Calculated properties

GaN, complex of arsenic on the nitrogen site and fluorine on the nitrogen site, charge +1, spin 1/2, about C1 symmetry, nucleus: Ga with 3 N at 1.93 to 1.94 Å and 1 As at 2.31 Å, 3.69 Å from the atom with the most spin; DD-PBE0 on HSE06 geometries (remark: this charge is never the stable one; the isotropic part lacks core polarization); ⁶⁹Ga isotropic hyperfine coupling 45.1 MHz; dipolar hyperfine coupling T(⁶⁹Ga) (A∥ = A_iso + 2T) 3.06 MHz